Calculated properties

Cu3Au-type Pt3In, iridium atom occupying a platinum lattice site, 1 out of 24 by MS1 (remark: doubtful: it includes the strain energy of another functional's geometry) → substitution energy E_sub 0.92 eV
PbRu2TiO6 [R3], Ga substituting for Pb, 1 in 4 by PBEsol → substitution energy E_sub -1.33 eV
FeGa3 [P4_2/mnm, no. 136], rhenium atom occupying a gallium lattice site (3-fold site), 1 out of 24 by PET-OMat-S (machine-learned potential) → substitution energy E_sub 2.44 eV
TiSnTaSe6 [P3m1, no. 156], arsenic atom occupying a selenium lattice site (site 6 of 6), 1 out of 24 by r2SCAN+D3(BJ) (remark: doubtful) → substitution energy E_sub 1.11 eV
half-Heusler ZrPdGe [F-43m], Nb substituting for Zr, 1 in 8 by PBEsol → substitution energy E_sub 1.91 eV
V6PtIn [Pm-3, no. 200], gold atom occupying a platinum lattice site, 1 out of 4 by PBEsol → substitution energy E_sub 1.43 eV
HfCuGaAl [Pmmm, no. 47], zinc atom occupying a gallium lattice site, 1 out of 8 by rev-vdW-DF2 (remark: doubtful: it includes the strain energy of another functional's geometry) → substitution energy E_sub 0.45 eV
V3Al2C [P4_132, no. 213], cadmium atom occupying an aluminum lattice site, 1 out of 8 by PET-MAD-S 1.6 (machine-learned potential) → substitution energy E_sub 1.53 eV
CdI2-type SnSe2, beryllium atom occupying a tin lattice site, 1 out of 9 by PET-OMAD-S (machine-learned potential) (remark: doubtful: it includes the strain energy of another functional's geometry) → substitution energy E_sub 1.76 eV
hexagonal FeGe [P6/mmm, no. 191], tantalum atom occupying a germanium lattice site (site 2 of 2), 1 out of 18 by HSE06 (remark: doubtful: it includes the strain energy of another functional's geometry) → substitution energy E_sub 0.93 eV
YRhZn4 [F-43m, no. 216], scandium atom occupying an yttrium lattice site, 1 out of 4 by r2SCAN → substitution energy E_sub -0.05 eV
In6P2AsSb3 [Pmm2, no. 25], lead atom occupying an indium lattice site (site 6 of 6), 1 out of 12 by PBEsol+D3(BJ) (remark: doubtful: it includes the strain energy of another functional's geometry) → substitution energy E_sub 1.15 eV
Y2Cu2Te [P-6m2], Co substituting for Cu (site 2 of 2), 1 in 12 by PET-OMat-S (machine-learned potential) → substitution energy E_sub 0.07 eV
M-type YTaO4, bismuth atom occupying an yttrium lattice site, 1 out of 8 by LDA (remark: doubtful: it includes the strain energy of another functional's geometry) → substitution energy E_sub 7.08 eV
SrMg2Rh2 [I4/mmm], Pb substituting for Mg, 1 in 10 by SOGGA (remark: doubtful: it includes the strain energy of another functional's geometry) → substitution energy E_sub -0.55 eV
CuAu-type CuInS2, chromium atom occupying an indium lattice site, 1 out of 8 by PET-OMat-S (machine-learned potential) → substitution energy E_sub 0.67 eV